{"compound": "cubic BaZrO3", "space_group": "Pm-3m, #221", "system": "-2.4% strain applied along the [110] axis", "method": "DFT (PBE)", "effective mass of electrons [m0]": 0.49}
{"compound": "Sr2PbTi3O9", "space_group": "P4/mmm, #123", "system": "at p = 8 GPa", "method": "r2SCAN meta-GGA", "effective mass of electrons [m0]": 0.63}
{"compound": "ZnCdGa4Se8", "space_group": "C2, #5", "system": "with the lattice vectors of ZnCdAl4Se8", "method": "r2SCAN meta-GGA", "effective mass of electrons [m0]": 0.17}
{"compound": "SrFe2HfO6", "space_group": "R3, #146", "method": "optB88-vdW", "remark": "doubtful", "effective mass of electrons [m0]": 6.59}
{"compound": "GeTiO4", "space_group": "P312", "method": "r2SCAN meta-GGA", "effective mass of electrons [m0]": 1.92}
{"compound": "alpha-Fe2O3", "space_group": "R-3c, #167", "system": "+3% biaxial strain parallel to (0001)", "method": "r2SCAN meta-GGA", "remark": "doubtful: the run may have ended in a false, metastable or unconverged electronic or spin state", "effective mass of electrons [m0]": 3.84}
{"compound": "NaBaZrBiO6", "space_group": "P4/nmm, #129", "system": "under uniaxial strain of -1.5% in the [110] direction, other dimensions fixed", "method": "DFT (PBE)", "effective mass of electrons [m0]": 0.38}
{"compound": "Bi2InGaO6", "space_group": "P-6m2, #187", "method": "DFT (PBEsol)", "effective mass of electrons [m0]": 0.38}